Calculated properties

DFT-r2SCAN predicts that an O atom (bonded to 1 In and 2 Zn at 1.86 to 2.05 Å) in low-density a-InGaZnO₄ (ρ = 5.24 g/cm³) (defect-free, quenched sample 3) (remark: such values missed their lab check; a learned potential made the glass) has a quadrupole coupling C_Q of ¹⁷O of 4.42 MHz and a field-gradient asymmetry η of 0.24.